DFT results

Within TPSSh, ordered Cs1.5Rb0.5SbF5 (space group Amm2, No. 38) (remark: doubtful: it includes the strain energy of another functional's geometry) is found to have a ΔE_mix vs. Cmcm Rb2SbF5 and Cmcm Cs2SbF5 of 0.876 meV atom⁻¹.